DFT results

At the MACE-MPA-0 (machine-learned potential) level, AgAuIn2O4 (P-6m2) shows a V/N of 16 A^3/atom.
At the PBEsol level, pyrite-type iron ditelluride (remark: doubtful) shows a mean density of states in a window of roughly ±0.4 eV centred on EF of 0.319 states/eV per atom.